First-principles data

Formula & Case & Theory & Remark & O 1s binding energy shift in the initial-state approximation, relative to the O mean in the pristine film [eV] & Initial-state chemical shift of the O 1s XPS binding energy from the same atom's defect-free value [eV] \\
\hline
low-density non-crystalline InGaZnO$_{4}$ (mass density 5.53 g/cm³) & O atom (bonded to 2 In and 1 Zn; 3.77 Å from the defect) at an O vacancy (charge +2; the missing O was bonded to 3 In and 1 Ga; nearest metals Ga at 2.1 Å, In at 2.4 Å, In at 2.4 Å, In at 2.6 Å and In at 3.1 Å) & r²SCAN & not checked against measurements; a learned potential made the glass; without the cell's charged background, about 0.2 eV higher per unit of positive charge; with the core hole its sign may differ & -0.47 & 0.12 \\